First-principles data

Within HSE06 hybrid DFT, interstitial H in amorphous InGaZnO4 of low density (5.53 g/cm³) (Fermi level at the conduction band minimum, against ½H2) (remark: a learned potential made the glass; not checked against measurements) is found to have a formation energy standard deviation among defect sites, charge +1 of 0.25 eV and a formation energy standard deviation across sites (charge -1, -1 state restricted to the hydride) of 0.31 eV.